Formula, Space group, Theory, Remark, Result
K6PbGeSe6, "Cm, No. 8", r²SCAN, doubtful, hole effective mass (harmonic mean over directions) 0.796 m_e
ordered In0.5Al0.5Se, "R3m, No. 160", TASK, doubtful: the gap is so narrow that the bands may be inverted, hole effective mass (harmonic mean over directions) 0.252 m_e
ordered LiBa0.5Sr0.5Sb, "P-3m1, No. 164", PBEsol, -, hole effective mass (harmonic mean over directions) 0.168 m_e; G_Hill 26.39 GPa; E_Hill 63.00 GPa; elastic stiffness constant C11 78.31 GPa; elastic stiffness constant C12 13.68 GPa
LiIn2BiI6, "R3, No. 146", vdW-DF3-opt2, -, hole effective mass (harmonic mean over directions) 0.841 m_e
Hf2ZrSnS8, C2/m, HSE06, -, hole effective mass (harmonic mean over directions) 0.717 m_e
ZrTiN2O, "C2/m, No. 12", r²SCAN+rVV10, -, hole effective mass (harmonic mean over directions) 0.355 m_e
Cs2PdH2, "I4/mmm, No. 139", r²SCAN, doubtful, hole effective mass (harmonic mean over directions) 1.192 m_e
BeMg4S3Te2, "R3m, No. 160", AM05, -, hole effective mass (harmonic mean over directions) 0.480 m_e
ordered In0.8Al0.2As, "Imm2, No. 44", r²SCAN+SOC, -, hole effective mass (harmonic mean over directions) 0.075 m_e
AlClBrI, "P21/m, No. 11", rVV10, doubtful, hole effective mass (harmonic mean over directions) 2.739 m_e
SrSiP2, "I-42d, No. 122", HLE16, -, hole effective mass (harmonic mean over directions) 0.533 m_e
KVCl6, R-3, BEEF-vdW, -, hole effective mass (harmonic mean over directions) 7.438 m_e
RbMgAgTe2, "I-4m2, No. 119", LDA, doubtful, hole effective mass (harmonic mean over directions) 0.901 m_e
ZnHgS2, P3m1, mTASK, -, hole effective mass (harmonic mean over directions) 0.459 m_e
ordered Mg0.25Cd0.75S0.5Te0.25Se0.25, "Cm, No. 8", PBEsol, -, hole effective mass (harmonic mean over directions) 0.306 m_e; G_Hill 15.50 GPa; E_Hill 42.26 GPa; highest phonon frequency at q = 0 for the cell used in the calculation 319.9 cm-1; excess enthalpy over a mechanical mixture of Fmm2 MgCd3S2Se2 and Fmm2 MgCd3S2Te2 1.327 meV/atom; νH 0.363
Zn6Te5S, "Cm, No. 8", r²SCAN+D3(BJ), -, hole effective mass (harmonic mean over directions) 0.315 m_e; highest phonon frequency at q = 0 for the cell used in the calculation 281.7 cm-1; excess enthalpy over a mechanical mixture of R-3m ZnTe and R-3m ZnS 14.7 meV/atom